First-principles data

formula	symmetry	case	method	net spin on the atom (in its Voronoi cell) [electrons]
diamond cubic Si	Fd-3m	C on Si's site next to a vacancy of Si, charge -1, spin 1/2, about Cs symmetry, nucleus: Si with 3 Si at 2.33 to 2.34 Å, with the most spin	r²SCAN on HSE06 geometries	0.530